We ran r²SCAN with HSE06 band edges on a B_i center in m-zirconium(IV) oxide (under the most favourable growth conditions for the dopant, Δμ_B = -0.18 eV relative to the elemental phase) (remark: a lower state may be missing; not checked against measurements) and found that its formation energy E_f of the defect with charge +3 for a Fermi level at the top of the valence band is -8.27 eV, its formation energy E_f of the defect with charge +1 for a Fermi level at the top of the valence band is -0.65 eV, its formation energy E_f of the defect with charge 0 for a Fermi level at the top of the valence band is 4.05 eV, its formation energy E_f of the defect with charge -1 for a Fermi level at the top of the valence band is 8.69 eV and its formation energy with the Fermi level at midgap is -0.46 eV.
We ran r²SCAN with HSE06 band edges on a Li_i center in rhombohedral IGZO [R3m] (under the most favourable growth conditions for the dopant, Δμ_Li = -1.93 eV relative to the elemental phase) (remark: a lower state may be missing; not checked against measurements) and found that its formation energy E_f of the defect with charge +1 for a Fermi level at the top of the valence band is -1.73 eV and its formation energy with the Fermi level at midgap is -0.21 eV.
When F on O's site in alpha-quartz SiO2 [P3221] (in the growth that favours it most, with chemical potentials relative to the elements of -4.27 eV for F and -4.53 eV for O) is calculated with r²SCAN with HSE06 band edges (remark: not checked against measurements), the formation energy E_f of the defect with charge +1 for a Fermi level at the top of the valence band is -2.91 eV, the formation energy E_f of the defect with charge 0 for a Fermi level at the top of the valence band is 2.55 eV, the formation energy E_f of the defect with charge -1 for a Fermi level at the top of the valence band is 7.57 eV and the formation energy with the Fermi level at midgap is 0.99 eV.
We ran r²SCAN with HSE06 band edges on a Cl_O center in β-gallium sesquioxide [C2/m] (Wyckoff position 4i, 3-fold coordinated by Ga at 1.91 Å on average, chemical potentials chosen to minimize the formation energy, μ_Cl = -1.74 eV and μ_O = -3.37 eV referenced to the elements) (remark: not converged with the cell's size; not checked against measurements) and found that its formation energy E_f of the defect with charge +1 for a Fermi level at the top of the valence band is -1.98 eV and its formation energy with the Fermi level at midgap is 0.12 eV.
We ran hybrid DFT (HSE06) on interstitial F in hexagonal La2O3 [P-3m1] (with the pure elements as reservoirs) (remark: a lower state may be missing; the guest may have taken a host atom's site; not checked against measurements) and found that its formation energy E_f of the defect with charge +3 for a Fermi level at the top of the valence band is -4.44 eV, its formation energy E_f of the defect with charge +2 for a Fermi level at the top of the valence band is -4.31 eV and its formation energy E_f of the defect with charge +1 for a Fermi level at the top of the valence band is -3.84 eV.
We ran r²SCAN with HSE06 band edges on Ag on Hf's site in HfO2 [Pca21] (in the growth that favours it most, with chemical potentials relative to the elements of 0 eV for Ag and -9.15 eV for Hf) (remark: not checked against measurements) and found that its formation energy E_f of the defect with charge +1 for a Fermi level at the top of the valence band is 3.26 eV, its formation energy E_f of the defect with charge 0 for a Fermi level at the top of the valence band is 3.98 eV, its formation energy E_f of the defect with charge -1 for a Fermi level at the top of the valence band is 5.32 eV, its formation energy E_f of the defect with charge -2 for a Fermi level at the top of the valence band is 7.32 eV, its formation energy E_f of the defect with charge -3 for a Fermi level at the top of the valence band is 10.35 eV and its formation energy with the Fermi level at midgap is 1.23 eV.
We ran r²SCAN with HSE06 band edges on a Ti_Sc center in monoclinic ScAl7N8 [Cm] (ordered alloy, under the most favorable growth conditions for the defect, Δμ_Ti = -1.01 eV and Δμ_Sc = -1.41 eV relative to the elemental phases) (remark: the host itself is unstable; the chemical potentials are unsure; not checked against measurements) and found that its formation energy E_f of the defect with charge +1 for a Fermi level at the top of the valence band is -3.25 eV, its formation energy E_f of the defect with charge 0 for a Fermi level at the top of the valence band is 0.90 eV, its formation energy E_f of the defect with charge -1 for a Fermi level at the top of the valence band is 6.08 eV, its formation energy E_f of the defect with charge -2 for a Fermi level at the top of the valence band is 12.03 eV and its formation energy with the Fermi level at midgap is -0.57 eV.
When a Cd_W center in 2H-tungsten(IV) sulfide [P63/mmc] (at the chemical-potential limit giving the lowest formation energy, Δμ(Cd) = -1.57 eV, Δμ(W) = -2.74 eV (elemental references)) is calculated with r²SCAN+rVV10 with HSE06 band edges (remark: the defect may not keep this charge in a larger cell; not checked against measurements), the formation energy E_f of the defect with charge +1 for a Fermi level at the top of the valence band is 4.88 eV.